{"compound": "Fe4ZnGaC2", "space_group": "P-6m2, no. 187", "method": "OFR2", "N(E) within ~0.4 eV of EF [states/eV per atom]": 0.616, "spin polarization near EF [%]": -53.23, "maximum local spin moment [μ_B]": 1.439}
{"compound": "GaAl3As2Sb2(11-20) surface", "space_group": "P3m1, no. 156", "system": "thickness t = 10.4 Å", "method": "GGA-PBEsol", "conduction band minimum below the vacuum level [eV]": 4.02}